First-principles data

## Ba2ZrTiO6 (space group Fm-3m)
optB88-vdW results
V/N: 14.1 A^3/atom

## AuIrSc4 (space group P4/mmm)
PBEsol+SOC results
remark: doubtful
calculated electronic band gap: 0.00 eV

## Hf3CN2 (space group P-3m1)
HISS+SOC results
electronic density of states near the Fermi level (within about 0.2 eV): 0.214 states/eV per atom

## MnMo2Ta (space group Immm)
DFT (r2SCAN) results
calculated electronic band gap: 0.00 eV